Computed values

Calculations on an extra Ir atom in amorphous TiB2 (relaxed from the largest voids, mean over sites) with PBEsol on r2SCAN geometries (remark: the same calculation in r2SCAN missed its lab check; a learned potential made the glass; the glass settled further at some sites; an estimate, as the glass settled further at some sites; some hops end in hardly any well; single hops understate the barrier to diffusion) yield a transition-state solution energy for the easiest hop, relative to bulk iridium of 1.06 eV.